First-principles data

A surface Mo atom (bonded to 10 Mo, and to 2 F of the adsorbate; level with the adsorbate-free surface's top heavy atom; one of 2 alike) beside the adsorbed product of the step WF4* → WF3* + F* (earlier: WF6 dissociates at its bond to F, then the fragment gives F to the face) on clean Mo(110) surface (coverage 0.89 per nm²) was studied in PBEsol ΔSCF on r2SCAN+rVV10 geometries (remark: its lab check passed, but had no case like this; the product may have lower forms), where its Mo 3d5/2 core-level binding energy relative to E<sub>F</sub> (calibrated against one experimental peak) equals 227.98 eV and its Mo 3d5/2 chemical shift referenced to the substrate's own Mo 3d5/2 line equals 0.09 eV.